* Zr2InC MAX phase: r2SCANh elastic tensor component C33 240 GPa, elastic tensor component C44 80.9 GPa, elastic tensor component C66 102 GPa
* hexagonal CrH (P63/mmc): vdW-DF3-opt2 elastic tensor component C33 482 GPa, elastic tensor component C44 194 GPa, elastic tensor component C66 136 GPa